DFT results

Q: What does OFR2 give for ZrTiV2S8 (C2/m)?
A: The density of states N(E) averaged over approximately E_F ± 0.4 eV is 0.444 states/eV per atom, the electron spin polarization in an energy window around E_F is 76.47 % and the maximum local spin moment is 1.093 μB.